[r2SCAN+D3(BJ)] VNO₂F₆ (#65): V/N = 12.0 Å³/atom
[DFT (r2SCAN)] Al₈N₂P₄SbAs (#42), +4.5% uniaxial strain along [001], other dimensions held: avg. NN distance rNN = 2.280 Å, shortest As nearest-neighbour distance = 2.442 Å, maximum first-shell As–neighbour separation r_max = 2.453 Å
[DFT-LDA] InB2N3 (P63/m): direction-averaged hole mass mh (harmonic mean) = 1.629 m_0
[rigid-ion Morse (force field)] BaZnGe₂O₆ (#148), on the lattice of SrZnGe2O6: c44 = 24.02 GPa, Poisson's ratio (Voigt–Reuss–Hill average) = 0.316, polycrystalline longitudinal elastic wave velocity vl = 5.934 km s⁻¹, polycrystalline shear wave velocity = 3.079 km s⁻¹, Debye temperature ΘD from the average sound velocity = 431.0 K
[vdW-DF2] KPH (#1) (remark: doubtful): direction-averaged hole mass mh (harmonic mean) = 1.879 m_0
[MEAM (force field)] MnNi₂ (#11), -3% uniaxial strain along [100]: ΔE vs. the undeformed cell = 7.436 meV/atom, uniaxial tensile stress (negative in compression) = -7.300 GPa
[SOGGA] TaFeGa₅ (#123): R at 589 nm = 52.67 %, index of refraction at 589 nm = 3.298, extinction coefficient k at 589 nm = 3.066, index of refraction at 193 nm = 1.382, extinction coefficient k at 193 nm = 3.140
[DFT (PBEsol)] MoP2 (Pa-3): V/N = 17.2 Å³/atom
[DFT (PBEsol)] Pt₅Cu (#187): D_calc = 19.72 g cm⁻³, avg. NN distance rNN = 2.672 Å, unit-cell edge length a = 2.712 Å, cell parameter along the c axis = 13.73 Å, average distance from the Pt site to its 12 nearest neighbors = 2.757 Å
[DFT (r2SCAN)] Ca₂VInAl₂S₈ (#111) (remark: doubtful): direction-averaged hole mass mh (harmonic mean) = 1.543 m_0
[vdW-DF2] LiSr2AgO4 (P4/mmm): Debye temperature ΘD from the average sound velocity = 378.8 K
[DFT (PBEsol)] Lu₂Pd₃ZnSi₄ (#115) (remark: doubtful): DOS near EF (about ±0.2 eV) = 0.311 states/eV per atom
[r2SCAN+rVV10+SOC] NbW₃S₄Se₄ (#44): DOS near EF (about ±0.4 eV) = 0.290 states/eV per atom
[DFT-LDA] Cs₂LiMnH₆ (#164): modulus of rigidity (Hill average) = 11.69 GPa, Hill Young's modulus EH = 29.62 GPa, c11 = 39.84 GPa, c12 = 17.08 GPa, c13 = 3.04 GPa, c33 = 65.87 GPa
[GLLB-SC] zinc blende CdSe (#216): direction-averaged hole mass mh (harmonic mean) = 0.233 m_0; vs experiment: CdSe (P63mc): hole mass = 0.6 m_e
[hybrid DFT (HSE06)] Cs₅AuO₂Te (#123): calculated lowest direct band-gap energy E_dir = 2.219 eV, median photon energy hν for optical transitions = 6.963 eV
[SevenNet-l3i5 (machine-learned potential)] Ba₃Ga₄Sn₂ (#12): incompressibility = 35 GPa
[r2SCAN+D3(BJ)] C₃₀H₃₂N₂O₂ (#2): lowest ω_opt(Γ) (< 0 if imaginary) = 42.21 cm^-1
[DFT (PBEsol)] TiIrO₄ (#47): incompressibility = 265 GPa
[MACE-MPA-0 (machine-learned potential)] Pt₂GaSi (#11): lowest ω_opt(Γ) (< 0 if imaginary) = 58.67 cm^-1
[PBEsol+SOC] alpha-O (C2/m), at 3 GPa: magnetic moment = 1.00 μ_B/atom
[SevenNet-l3i5 (machine-learned potential)] YPtAu₄ (#216) (remark: without LO-TO splitting): highest-frequency Γ mode without LO–TO splitting = 216 cm^-1
[HSE06+BSE] alpha-quartz GeO₂: EB of the lowest-lying direct exciton = 0.770 eV, spectral position of the lowest-energy bright exciton = 4.854 eV, n(589 nm) with excitonic effects = 1.773; vs experiment: refractive index = 1.735 (quartz)
[DFT-LDA] C₆Cl₂N₄S₂ (#14): calculated lowest direct band-gap energy E_dir = 1.306 eV